{"compound": "trigonal SnSi5", "space_group": "P3m1, trigonal", "method": "GFN1-xTB (tight binding)", "isotropic shear modulus μ (Hill approximation) [GPa]": 36.77, "Hill Young's modulus EH [GPa]": 94.92, "elastic stiffness coefficient c11 [GPa]": 128.1, "elastic stiffness coefficient c12 [GPa]": 49.81, "elastic stiffness coefficient c13 [GPa]": 43.11, "elastic stiffness coefficient c33 [GPa]": 152.8}
{"compound": "tetragonal AgLa2Y", "space_group": "P4mm, tetragonal", "system": "keeping the MgLa2Y lattice", "method": "r2SCAN meta-GGA", "(ρλ)_ab [10⁻¹⁶ Ω m²]": 11.48, "bulk resistivity × MFP, c direction [10⁻¹⁶ Ω m²]": 19.17}
{"compound": "CdBe3SeTe3", "space_group": "Amm2", "method": "r²SCAN+SOC", "computed smallest valence-to-conduction band gap at the same k-point [eV]": 1.989}
{"compound": "rhombohedral BaBiO3", "system": "[1-100]–[0001] shear strain: +3.38%", "method": "r2SCAN meta-GGA", "remark": "doubtful: the cells may differ in a second way, such as a distortion that only some of them made, so their differences needn't come from the stated change", "mean distance to the closest neighbouring atom [angstrom]": 2.262, "shortest Bi–neighbor distance in the first coordination shell [angstrom]": 2.119, "maximum distance from Bi to its first-shell neighbors [angstrom]": 2.313}
{"compound": "cubic ScPtPdIn", "space_group": "F-43m, cubic", "method": "DFT-LDA", "bulk modulus B0 [GPa]": 162}
{"compound": "tetragonal LiYTe2", "space_group": "I41/amd, tetragonal", "method": "PET-OMat-S (machine-learned potential)", "isotropic shear modulus μ (Hill approximation) [GPa]": 22.32, "Hill Young's modulus EH [GPa]": 54.94, "elastic stiffness coefficient c11 [GPa]": 95.65, "elastic stiffness coefficient c12 [GPa]": 17.79, "elastic stiffness coefficient c13 [GPa]": 12.56, "elastic stiffness coefficient c33 [GPa]": 47.20}
{"compound": "Tl2PbI4", "space_group": "C2/m", "method": "r²SCAN+rVV10", "remark": "doubtful: it includes the strain energy of another functional's geometry", "E_f [eV per atom]": -0.93}
{"compound": "monoclinic ordered Ba0.375Sr0.625Si2", "space_group": "Pm, monoclinic", "method": "r2SCAN meta-GGA", "remark": "doubtful", "mean clamped-ion dielectric constant": 11.15, "long-wavelength refractive index n∞ averaged over polarisation directions": 3.339}